{"compound": "cubic MoRu intermetallic", "space_group": "No. 221", "method": "HSE12", "net magnetization [μ_B/atom]": 0.80}
{"compound": "rhombohedral NiPtBr₆ (nickel platinum bromide)", "space_group": "No. 148", "method": "PBEsol+SOC", "remark": "not the ground state", "net magnetization [μ_B/atom]": 0.25}
{"compound": "monoclinic Fe₆Co₄MnNi intermetallic", "space_group": "No. 12", "method": "DFT (r2SCAN)", "net magnetization [μ_B/atom]": 2.41}
{"compound": "cubic Ni₃Pb intermetallic", "space_group": "No. 221", "system": "keeping the Pt₃Pb lattice", "method": "HISS", "net magnetization [μ_B/atom]": 0.49}